Within transition-state theory on optB88-vdW//r2SCAN+rVV10, the reaction CF3COOH → O2CCF3* + H* (opening one of the surface's Si-O bonds) on amorphous SiO<sub>2</sub> with 4.1 OH per 100 Å² of surface (1.45 nm² surface unit cell, gas-phase pressure of 10 Pa) (remark: r2SCAN+rVV10 missed its lab check on sticking probabilities; a lower path may exist; one patch of a glass that a learned potential made; the slab has a lower form; with estimated vibrations) is found to have a log10 of the rate constant of the reaction from the adsorbed state in s⁻¹ (250 °C) of -3.1. The reaction [C4H9S]* + Hf(NEtMe)4 → NEtMe* + [C4H9S]Hf(NEtMe)3 (Hf(NEtMe)4 = tetrakis(ethylmethylamido)hafnium) at a full inhibitor layer of butanethiol (bound by BuSH + OH* → C4H9S* + H2O; 3.3 per nm²) on amorphous HfO2 with 6.7 OH per nm² (1.19 nm² cell, gas at 10 Pa) was studied in transition-state theory on HSE06-D3(BJ)//r2SCAN+rVV10 (remark: not checked against measurements; from a constrained structure, not a true saddle; one patch of a glass that a learned potential made; with estimated vibrations), where its log10 of the rate constant of the reaction from the adsorbed state in s⁻¹ (250 °C) equals -1.6. The reaction Hf(OtBu)4 → Hf(OtBu)3* + OtBu* (Hf(OtBu)4 = tetrakis(tert-butoxo)hafnium) at a full inhibitor layer of bis(dimethylamino)dimethylsilane (bound by SiMe2(NMe2)2 → SiC4H12N* + C2H6N*; 1.3 per nm²) on clean W(110) (1.48 nm² surface unit cell, gas-phase pressure of 10 Pa) was studied in transition-state theory on optB88-vdW//r2SCAN+rVV10 (remark: not checked against measurements; from a constrained structure, not a true saddle; the inhibitors move aside, over an unknown barrier; with estimated vibrations), where its log10 of the rate constant of the reaction from the adsorbed state in s⁻¹ (250 °C) equals -21.1. Within transition-state theory on optB88-vdW//r2SCAN+rVV10, the reaction N-H* + Ru(tmm)(CO)3 → N-Ru(CO)3(tmm·H)* (Ru(tmm)(CO)3 = tricarbonyl(trimethylenemethane)ruthenium) at a full inhibitor layer of butylamine (bound by BuNH2 → C4H11N*; 1.7 per nm²), less one molecule per cell, on a-Si<sub>3</sub>N<sub>4</sub> with an areal density of 4.3 per nm² for NH<sub>2</sub> and 4.3 per nm² for NH (1.16 nm² surface unit cell, gas-phase pressure of 10 Pa) (remark: not checked against measurements; a lower path may exist; from a constrained structure, not a true saddle; its edge-sharing tetrahedra may be unusually reactive; one patch of a glass that a learned potential made; the slab has a lower form; the true top may be higher; with estimated vibrations) is found to have a log10 of the rate constant of the reaction from the adsorbed state in s⁻¹ (250 °C) of 4.5. Within transition-state theory on optB88-vdW//r2SCAN+rVV10, the reaction O-H* + MoO2Cl2 → O-MoO2Cl* + HCl at a full inhibitor layer of butanethiol (bound by BuSH + OH* → C4H9S* + H2O; 3.1 per nm²) on amorphous Ta<sub>2</sub>O<sub>5</sub> with 4.7 OH per 100 Å² of surface (1.27 nm² surface unit cell, gas-phase pressure of 10 Pa) (remark: not checked against measurements; one patch of a glass that a learned potential made; the slab has a lower form; with estimated vibrations) is found to have a log10 of the rate constant of the reaction from the adsorbed state in s⁻¹ (400 °C) of 6.5. The reaction Ru(PhEt)(Et-chd) → Ru(PhEt)* + Et-chd* (Ru(PhEt)(Et-chd) = (1-ethyl-1,4-cyclohexadiene)(ethylbenzene)ruthenium) at a full inhibitor layer of butanethiol (bound by BuSH → C4H9S* + ½ H2; 5.7 per nm²) on clean Ru(0001) (1.57 nm² surface unit cell, gas-phase pressure of 10 Pa) was studied in transition-state theory on optB88-vdW//r2SCAN+rVV10 (remark: not checked against measurements; a surface atom is drawn up, over an unknown barrier; from a constrained structure, not a true saddle; its electronic state is in doubt; with estimated vibrations), where its log10 of the rate constant of the reaction from the adsorbed state in s⁻¹ (250 °C) equals -55.2. Within transition-state theory on ωB97M-V//r2SCAN+rVV10, the reaction O-H* + Si2H6 → O-SiH2(SiH3)* + H2 on amorphous Al<sub>2</sub>O<sub>3</sub> with 7.2 OH per 100 Å² of surface (1.11 nm² surface unit cell, gas-phase pressure of 10 Pa) (remark: r2SCAN+rVV10 missed its lab check on sticking probabilities; includes a surface proton's move; one patch of a glass that a learned potential made; the slab has a lower form; with estimated vibrations) is found to have a log10 of the rate constant of the reaction from the adsorbed state in s⁻¹ (250 °C) of -0.1. The reaction Si-H* + SiMe3(NMe2) → Si-SiMe3* + HNMe2 (SiMe3(NMe2) = (dimethylamino)trimethylsilane) on Si(100)-(2×1), with one OH and one H on each dimer, and every OH on the same side of the row (1.18 nm² cell, gas at 10 Pa) was studied in transition-state theory on HSE06-D3(BJ)//r2SCAN+rVV10 (remark: r2SCAN+rVV10 missed its lab check on sticking probabilities; with estimated vibrations), where its log10 of the rate constant of the reaction from the adsorbed state in s⁻¹ (250 °C) equals -2.7. Within transition-state theory on rev-vdW-DF2//r2SCAN+rVV10, the reaction MoO2Cl2 → MoO2Cl* + Cl* at a full inhibitor layer of hexanethiol (bound by HexSH → C6H13* + S* + ½ H2; 2.6 per nm²) on clean Mo(110) (1.54 nm² surface unit cell, gas-phase pressure of 10 Pa) (remark: not checked against measurements; a higher saddle may lie on the way; from a constrained structure, not a true saddle; the inhibitors move aside, over an unknown barrier; with estimated vibrations) is found to have a log10 of the rate constant of the reaction from the adsorbed state in s⁻¹ (400 °C) of 11.1. The reaction Ru(dmbd)(CO)3 → Ru(dmbd)(CO)2* + CO* (Ru(dmbd)(CO)3 = tricarbonyl(2,3-dimethylbutadiene)ruthenium) at a full inhibitor layer of acetic acid (bound by AcOH → C2H3O2* + ½ H2; 6.7 per nm²) on clean Cu(111) (1.48 nm² surface unit cell, gas-phase pressure of 10 Pa) was studied in transition-state theory on optB88-vdW//r2SCAN+rVV10 (remark: not checked against measurements; a higher saddle may lie on the way; a surface atom is drawn up, over an unknown barrier; from a constrained structure, not a true saddle; with estimated vibrations), where its log10 of the rate constant of the reaction from the adsorbed state in s⁻¹ (250 °C) equals -8.1. The reaction HfCp2Me2 → Hf(C5H5)2Me* + Me* (HfCp2Me2 = bis(cyclopentadienyl)dimethylhafnium) on bare TiN(100) (1.16 nm² cell, gas at 10 Pa) was studied in transition-state theory on optB88-vdW//r2SCAN+rVV10 (remark: r2SCAN+rVV10 missed its lab check on sticking probabilities), where its log10 of the rate constant of the reaction from the adsorbed state in s⁻¹ (250 °C) equals 2.5. Within transition-state theory on rev-vdW-DF2//r2SCAN+rVV10, the reaction Ru(tmm)(CO)3 → Ru(tmm)(CO)2* + CO (Ru(tmm)(CO)3 = tricarbonyl(trimethylenemethane)ruthenium) at a full inhibitor layer of acetylacetone (enol) (bound by Hacac + OH* → C5H7O2* + H2O; 2.8 per nm²) on model native oxide of Cu: Cu<sub>2</sub>O(100), bridging OH coverage 5.6 per nm² (1.43 nm² surface unit cell, gas-phase pressure of 10 Pa) (remark: not checked against measurements; a higher saddle may lie on the way; from a constrained structure, not a true saddle; the constraint may raise the top; with estimated vibrations) is found to have a log10 of the rate constant of the reaction from the adsorbed state in s⁻¹ (250 °C) of -19.4.